{"formula": "monoclinic AlIn2ScO6", "sg": "No. 8", "case": "+1% uniaxial strain along [100], other dimensions held", "xc": "PBE", "energy difference ΔE with respect to the unstrained lattice [meV atom⁻¹]": 0.443, "uniaxial stress (tension positive) [GPa]": 1.484}
{"formula": "tetragonal Co5NbTa2Ti2", "sg": "No. 123", "case": "+1.5% biaxial strain in the (110) plane", "xc": "vdW-DF", "remark": "doubtful", "energy difference ΔE with respect to the unstrained lattice [meV atom⁻¹]": 2.609}
{"formula": "monoclinic indium digermanate", "case": "+0.5% uniaxial strain along [001]", "xc": "PBEsol", "energy difference ΔE with respect to the unstrained lattice [meV atom⁻¹]": 0.136, "uniaxial stress (tension positive) [GPa]": 0.666}
{"formula": "WZ indium monoarsenide", "case": "-2.4% biaxial strain in the (11-20) plane", "xc": "GFN1-xTB (tight binding)", "energy difference ΔE with respect to the unstrained lattice [meV atom⁻¹]": 6.300, "avg. in-plane stress (+ = tension) [GPa]": -1.139}
{"formula": "monoclinic Ta2ScLaO8", "sg": "No. 8", "case": "+1% biaxial strain in the (001) plane", "xc": "MACE-MPA-0 (machine-learned potential)", "energy difference ΔE with respect to the unstrained lattice [meV atom⁻¹]": 1.962, "avg. in-plane stress (+ = tension) [GPa]": 2.238}
{"formula": "rhombohedral BiTe (bismuth monotelluride)", "sg": "No. 166", "case": "+2.25% biaxial strain in the (0001) plane, other dimensions held", "xc": "PBEsol", "remark": "doubtful", "energy difference ΔE with respect to the unstrained lattice [meV atom⁻¹]": 12.68}
{"formula": "Hf2Se3S", "case": "freestanding sheet, +1.6% uniaxial strain along a shortest lattice vector", "xc": "PET-OMAD-S (machine-learned potential)", "energy difference ΔE with respect to the unstrained lattice [meV atom⁻¹]": 1.890, "uniaxial stress (tension positive) [N/m]": 0.962}
{"formula": "SiO2", "sg": "Pna21", "case": "-0.75% uniaxial strain along [001]", "xc": "PBE", "energy difference ΔE with respect to the unstrained lattice [meV atom⁻¹]": 0.213, "uniaxial stress (tension positive) [GPa]": -0.526}
{"formula": "orthorhombic GeSiO4", "sg": "No. 31", "case": "+1.6% biaxial strain in the (001) plane", "xc": "MACE-MPA-0 (machine-learned potential)", "energy difference ΔE with respect to the unstrained lattice [meV atom⁻¹]": 6.579, "avg. in-plane stress (+ = tension) [GPa]": 7.338}
{"formula": "marcasite-type osmium diphosphide", "sg": "No. 58", "case": "-2% uniaxial strain along [100]", "xc": "r2SCAN", "energy difference ΔE with respect to the unstrained lattice [meV atom⁻¹]": 6.967, "uniaxial stress (tension positive) [GPa]": -7.492}
{"formula": "monoclinic ZrHf3S8", "sg": "No. 12", "case": "+1.6% uniaxial strain along [001]", "xc": "PET-OMat-S+D3(BJ) (machine-learned potential)", "energy difference ΔE with respect to the unstrained lattice [meV atom⁻¹]": 2.153, "uniaxial stress (tension positive) [GPa]": 2.034}
{"formula": "WNbTe4", "case": "freestanding sheet, -1.5% biaxial strain in its plane", "xc": "PET-OMAD-S (machine-learned potential)", "energy difference ΔE with respect to the unstrained lattice [meV atom⁻¹]": 3.982, "mean in-plane stress (σxx + σyy)/2 (negative in compression) [N/m]": -1.197}
{"formula": "zinc-blende AlP", "sg": "F-43m", "case": "-4.5% uniaxial strain along [110], other dimensions held", "xc": "r2SCAN+D3(BJ)", "energy difference ΔE with respect to the unstrained lattice [meV atom⁻¹]": 23.38, "uniaxial stress (tension positive) [GPa]": -8.432}
{"formula": "La2NP", "sg": "R-3m", "case": "-3% biaxial strain in the (0001) plane", "xc": "vdW-DF2", "energy difference ΔE with respect to the unstrained lattice [meV atom⁻¹]": 23.57, "avg. in-plane stress (+ = tension) [GPa]": -5.188}
{"formula": "orthorhombic MoTi3N2", "sg": "No. 44", "case": "-1% biaxial strain in the (001) plane", "xc": "PET-OMAD-S (machine-learned potential)", "energy difference ΔE with respect to the unstrained lattice [meV atom⁻¹]": 3.195, "avg. in-plane stress (+ = tension) [GPa]": -4.340}
{"formula": "tetragonal VAg4O4", "sg": "No. 82", "case": "+1% biaxial strain in the (100) plane, other dimensions held", "xc": "PBE", "energy difference ΔE with respect to the unstrained lattice [meV atom⁻¹]": 1.521, "avg. in-plane stress (+ = tension) [GPa]": 1.519}
{"formula": "rhombohedral Ge9Si", "sg": "No. 160", "case": "+1.2% biaxial strain in the (0001) plane", "xc": "PET-OMAD-S (machine-learned potential)", "energy difference ΔE with respect to the unstrained lattice [meV atom⁻¹]": 3.077, "avg. in-plane stress (+ = tension) [GPa]": 1.780}
{"formula": "trigonal GaLuO3", "sg": "No. 156", "case": "-1.2% biaxial strain in the (0001) plane", "xc": "MACE-MPA-0+D3(BJ) (machine-learned potential)", "energy difference ΔE with respect to the unstrained lattice [meV atom⁻¹]": 3.591, "avg. in-plane stress (+ = tension) [GPa]": -4.011}
{"formula": "body-centered cubic columbium", "case": "+1.5% biaxial strain in the (001) plane", "xc": "EAM (force field)", "energy difference ΔE with respect to the unstrained lattice [meV atom⁻¹]": 5.174, "avg. in-plane stress (+ = tension) [GPa]": 2.889}
{"formula": "rhombohedral In7Te10", "sg": "No. 155", "case": "-1.2% biaxial strain in the (11-20) plane", "xc": "PBEsol", "energy difference ΔE with respect to the unstrained lattice [meV atom⁻¹]": 1.270, "avg. in-plane stress (+ = tension) [GPa]": -0.489}
{"formula": "monoclinic ScAlO3 (scandium orthoaluminate)", "sg": "No. 12", "case": "+1.5% biaxial strain in the (001) plane, other dimensions held", "xc": "PET-OMat-S (machine-learned potential)", "energy difference ΔE with respect to the unstrained lattice [meV atom⁻¹]": 6.059, "avg. in-plane stress (+ = tension) [GPa]": 5.863}
{"formula": "hexagonal Ba2H3NO6", "sg": "No. 189", "case": "+1% uniaxial strain along [0001]", "xc": "PBE+D4", "energy difference ΔE with respect to the unstrained lattice [meV atom⁻¹]": 0.346, "uniaxial stress (tension positive) [GPa]": 0.801}
{"formula": "monoclinic Si3C2", "sg": "No. 8", "case": "+1.6% uniaxial strain along [010]", "xc": "MEAM (force field)", "remark": "doubtful: it relaxed to a cell whose proportions differ from the given one's by over 8%", "energy difference ΔE with respect to the unstrained lattice [meV atom⁻¹]": 4.874, "uniaxial stress (tension positive) [GPa]": 7.883}
{"formula": "monoclinic VNaS2", "sg": "No. 12", "case": "+4.5% biaxial strain in the (001) plane", "xc": "MACE-MPA-0 (machine-learned potential)", "energy difference ΔE with respect to the unstrained lattice [meV atom⁻¹]": 14.10, "avg. in-plane stress (+ = tension) [GPa]": 2.780}
{"formula": "Bi2Sb", "sg": "C2/m", "case": "+1% uniaxial strain along [001]", "xc": "PBEsol", "energy difference ΔE with respect to the unstrained lattice [meV atom⁻¹]": 0.313, "uniaxial stress (tension positive) [GPa]": 0.229}
{"formula": "Li2FeCoP2", "sg": "P-4m2", "case": "-1% biaxial strain in the (001) plane", "xc": "CHGNet 0.3.0 (machine-learned potential)", "energy difference ΔE with respect to the unstrained lattice [meV atom⁻¹]": 0.839, "avg. in-plane stress (+ = tension) [GPa]": -1.193}
{"formula": "stannite copper manganese tin sulfide", "case": "+2.25% biaxial strain in the (001) plane, other dimensions held", "xc": "PET-OMat-S (machine-learned potential)", "energy difference ΔE with respect to the unstrained lattice [meV atom⁻¹]": 9.023, "avg. in-plane stress (+ = tension) [GPa]": 2.961}
{"formula": "orthorhombic BN (boron nitride)", "sg": "No. 42", "case": "+2.4% uniaxial strain along [100]", "xc": "LDA (VWN)", "remark": "doubtful: it includes the strain energy of another functional's geometry", "energy difference ΔE with respect to the unstrained lattice [meV atom⁻¹]": 22.59}
{"formula": "monoclinic SnGeSi2O8", "sg": "No. 5", "case": "-3% biaxial strain in the (001) plane", "xc": "LDA", "remark": "doubtful: it includes the strain energy of another functional's geometry", "energy difference ΔE with respect to the unstrained lattice [meV atom⁻¹]": -8.706}
{"formula": "demicheleite-(Br) (BiSBr)", "sg": "Pnma", "case": "-3% biaxial strain in the (100) plane", "xc": "PBE+D3(BJ)", "energy difference ΔE with respect to the unstrained lattice [meV atom⁻¹]": 10.27, "avg. in-plane stress (+ = tension) [GPa]": -2.168}
{"formula": "Ge5Si3", "sg": "Cm", "case": "+3% biaxial strain in the (001) plane", "xc": "PBEsol", "energy difference ΔE with respect to the unstrained lattice [meV atom⁻¹]": 18.33, "avg. in-plane stress (+ = tension) [GPa]": 4.282}
{"formula": "Ir2Pt2GeSi3", "sg": "Pm", "case": "+2% uniaxial strain along [100]", "xc": "PET-OMAD-S (machine-learned potential)", "energy difference ΔE with respect to the unstrained lattice [meV atom⁻¹]": 4.569, "uniaxial stress (tension positive) [GPa]": 4.694}